compound & case & functional & remark & E_vac(with adsorbate) − E_vac(without adsorbate) [eV] \\
\hline
α-cristobalite SiO2(101) surface with 4.9 single silanol groups per nm² & adsorbed product of the step O-Zr(C5H5)(NMe2)2* + H → O-Zr(C5H5)(NMe2)* + HNMe2 (earlier: ZrCp(NMe2)3 binds at O-H and loses NMe2 as HNMe2), surface coverage 0.61 nm⁻² & r2SCAN on r2SCAN+rVV10 geometries & the product may have lower forms & -0.24 \\
β-Si3N4(0001) with 6.0 NH2 and 6.0 NH per nm² & intact adsorbed AlMeCl2, coverage 0.67 per nm² & r2SCAN on r2SCAN+rVV10 geometries & - & 1.22 \\
bare Si(100) in the p(2×2) buckled-dimer reconstruction & reacted SiH4 (split into SiH3 (on Si) and H (on Si)), surface coverage 0.85 nm⁻² & r2SCAN on r2SCAN+rVV10 geometries & other products may be lower & -0.17 \\
bare monoclinic-phase HfO2 (001) substrate & reacted acetylacetone (enol) (split into C5H7O2 (on Hf) and H (on O)), surface coverage 0.95 nm⁻² & r2SCAN on r2SCAN+rVV10 geometries & the surface is metastable, as it has a lower form; other products may be lower & -1.32 \\
amorphous Al2O3 with 7.2 F per nm² & reacted HF (split into F (on Al) and H (on O)), coverage 0.90 per nm² & r2SCAN on r2SCAN+rVV10 geometries & one small patch, and a learned potential made the glass; the surface is metastable, as it has a lower form; other products may be lower & -0.13 \\